{"formula": "perovskite-type BaTiO3 with 1 Ca on the Ti sublattice and 1 vacancy on the O sublattice per 8 formula units", "case": "minimum-energy configuration among those sampled, fully optimized, P1 symmetry, a ≤ b ≤ c in pseudocubic notation, monodomain, clamped-cell response at 0 K", "xc": "r2SCAN+rVV10 with PBEsol's Born charges and ε∞", "remark": "this method missed its lab check; a lower form of the perovskite cell exists; functionals give different space groups; the cell is polar, so this may be a frozen ferroelectric's response", "mean static permittivity": 93.2, "static permittivity along a": 235, "static permittivity along b": 23.4, "static permittivity along c": 20.8}
{"formula": "polar orthorhombic Hf0.5Zr0.5O2 (space group Pca2_1) with 12.5% of the cations replaced by Lu and 12.5% by Ta", "case": "cell and ions relaxed to zero stress, single Hf12Zr12Lu4Ta4O64 SQS cell", "xc": "PBEsol", "mean static permittivity (at fixed strain)": 24.8, "static permittivity along the long axis a (at fixed strain)": 22.0, "static permittivity along b (at fixed strain)": 27.6, "static permittivity along the polar axis c (at fixed strain)": 24.8}
{"formula": "HfO2 in the tetragonal P42/nmc phase with 6.25% silicon substitution on the cation sublattice", "case": "in-plane lattice fixed to the polar phase's (111) plane at +2% biaxial strain, most stable orientation of this phase, one Hf30Si2O64 special quasirandom structure", "xc": "r2SCAN+rVV10", "remark": "this method missed its lab check; the tetragonal cell is distorted, and is tetragonal only on average", "mean static permittivity (at fixed strain)": 27.0, "static permittivity normal to the film (at fixed strain, with its fourfold axis at about 55° to the film's normal)": 26.8, "lowest principal static permittivity (at fixed strain)": 20.5, "middle principal static permittivity (at fixed strain)": 29.0, "highest principal static permittivity (at fixed strain)": 31.6}
{"formula": "perovskite-phase CaTiO3", "case": "(111) film at 0% biaxial strain, space group Pmn21, pseudocubic axes a ≤ b ≤ c, single domain at 0 K and fixed strain", "xc": "PBEsol", "remark": "the same calculation in r2SCAN+rVV10 missed its lab check; functionals disagree over twofold along one direction; functionals disagree on whether it's polar; the cell is polar, so this may be a frozen ferroelectric's response; r2SCAN+rVV10 overestimates undoped CaTiO3's permittivity", "mean static permittivity": 290, "static permittivity normal to the film": 281, "static permittivity along a": 257, "static permittivity along b": 306, "static permittivity along c": 306}
{"formula": "polar Pca2₁ Hf0.25Zr0.75O2 containing Ca on 3.12% of cation sites together with compensating O-site vacancies on 1.56% of O sites", "case": "cell and ions relaxed to zero stress, single Zr24Hf7CaO63 SQS cell", "xc": "HSE06", "mean static permittivity (at fixed strain)": 23.9, "static permittivity along the long axis a (at fixed strain)": 20.4, "static permittivity along b (at fixed strain)": 25.2, "static permittivity along the polar axis c (at fixed strain)": 26.1}
{"formula": "O-deficient, Y-doped monoclinic ZrO2 (P21/c), 12.5% of cation sites holding Y and 3.12% of O sites empty for charge neutrality", "case": "cell and ions relaxed to zero stress, single Zr28Y4O62 SQS cell", "xc": "LDA", "mean static permittivity (at fixed strain)": 19.0, "mean optical permittivity": 5.10, "lowest principal static permittivity (at fixed strain)": 16.4, "middle principal static permittivity (at fixed strain)": 19.4, "highest principal static permittivity (at fixed strain)": 21.1}
{"formula": "tetragonal (P42/nmc) ZrO2 with Sb on 12.5% of the cation sites and compensating vacancies on 3.12% of the O sites", "case": "stress-free, one quasi-random Zr28Sb4O62 cell", "xc": "PBEsol", "remark": "the same calculation in r2SCAN+rVV10 missed its lab check; the tetragonal cell is distorted, and is tetragonal only on average", "mean static permittivity (at fixed strain)": 39.4, "lowest principal static permittivity (at fixed strain)": 26.8, "middle principal static permittivity (at fixed strain)": 43.0, "highest principal static permittivity (at fixed strain)": 48.4}
{"formula": "tetragonal (P42/nmc) HfO2 with Gd on 6.25% of the cation sites and F on 3.12% of the anion sites", "case": "stress-free, one quasi-random Hf30Gd2O62F2 cell", "xc": "HSE06", "remark": "the same calculation in r2SCAN+rVV10 missed its lab check; the tetragonal cell is distorted, and is tetragonal only on average", "mean static permittivity (at fixed strain)": 30.5, "lowest principal static permittivity (at fixed strain)": 18.5, "middle principal static permittivity (at fixed strain)": 33.4, "highest principal static permittivity (at fixed strain)": 39.7}
{"formula": "o-Hf0.25Zr0.75O2 (Pca2₁, polar) with 4.69% of O sites vacant and uncompensated", "case": "cell and ions relaxed to zero stress, single Zr24Hf8O61 SQS cell", "xc": "r2SCAN+rVV10", "remark": "not checked against measurements", "mean static permittivity (at fixed strain)": 24.0, "mean optical permittivity": 5.63, "static permittivity along the long axis a (at fixed strain)": 21.2, "static permittivity along b (at fixed strain)": 25.5, "static permittivity along the polar axis c (at fixed strain)": 25.1}
{"formula": "(La, Al) co-substituted perovskite SrTiO3 (4 La on Sr sites and 4 Al on Ti sites per 8 formula units)", "case": "one quasi-random cell, stress-free, space group Cc, pseudocubic axes a ≤ b ≤ c, single domain at 0 K and fixed strain", "xc": "r2SCAN+rVV10 with PBEsol's Born charges and ε∞", "remark": "this method missed its lab check; omits the quantum motion that keeps real SrTiO3 non-polar", "mean static permittivity": 42.9, "static permittivity along a": 43.2, "static permittivity along b": 42.7, "static permittivity along c": 42.7}
{"formula": "Mg-doped rutile TiO2 with 1 Mg replacing Ti and 1 O vacancy per 8 formula units", "case": "most stable configuration found, (110)-oriented film coherently strained on RuO2, P1 symmetry, axes of the ideal rutile cell with a ≤ b, monodomain, 0 K, fixed strain", "xc": "LDA", "remark": "the same calculation in r2SCAN+rVV10 missed its lab check; for one orientation of the dopants; the cell is polar, so this may be a frozen ferroelectric's response; undoped rutile TiO2 comes out much too soft", "mean static permittivity": 99.1, "static permittivity normal to the film": 82.0, "static permittivity along a": 76.5, "static permittivity along b": 77.1, "static permittivity along c": 144}
{"formula": "polar orthorhombic ZrO2 (space group Pca2_1) with 12.5% of the cations replaced by Lu and 12.5% by Nb", "case": "cell and ions relaxed to zero stress, single Zr24Lu4Nb4O64 SQS cell", "xc": "PBEsol", "mean static permittivity (at fixed strain)": 27.8, "static permittivity along the long axis a (at fixed strain)": 23.9, "static permittivity along b (at fixed strain)": 30.7, "static permittivity along the polar axis c (at fixed strain)": 28.7}